Computed values

an N vacancy near the interface of SiO2 on Si3N4 (model 2), 6.3 Å into the amorphous Si3N4 from interface 2, at a site bonded to 3 Si / r2SCAN (remark: one site in one model; the glass itself may hold the carrier; the defect moves or rebonds away from this site; not converged with the cell's size; the same calculation in HSE06 missed its lab check) / transition level above valence band of amorphous Si3N4 (-1/-3) 3.38 eV